First-principles data

Al2Ru3Mg2 [No. 139] by DFT (r2SCAN) -> magnetic moment 0.00 μB per atom
TiCa2SiO6 [No. 14] by DFT (r2SCAN) -> magnetic moment 0.00 μB per atom
BaSc2Zr3C5 [C2/m] by DFT (r2SCAN) -> magnetic moment 0.00 μB per atom
Mn16AgO48Cl15 [No. 6] by HSE06+D3 -> magnetic moment 0.00 μB per atom
Ac2MgTiO6 [R-3] by DFT (r2SCAN) -> magnetic moment 0.00 μB per atom
Tl2ScGaSe4 [P2/m] by DFT (r2SCAN) -> magnetic moment 0.00 μB per atom
Al6Ca4O13 [No. 217] by DFT-PBEsol -> magnetic moment 0.00 μB per atom
Zr10Pb3B14Bi [P3m1] by DFT (r2SCAN) -> magnetic moment 0.00 μB per atom
phenakite-type GaLiGeO4 by DFT (r2SCAN) -> magnetic moment 0.00 μB per atom
NbTiSe4 [No. 10] by r2SCAN+D4 -> magnetic moment 0.00 μB per atom
La16Ni7CoO32 [P2/m] by r2SCAN+U -> magnetic moment 0.02 μB per atom
Cd2TiO4 [Fd-3m] by DFT (r2SCAN) -> magnetic moment 0.00 μB per atom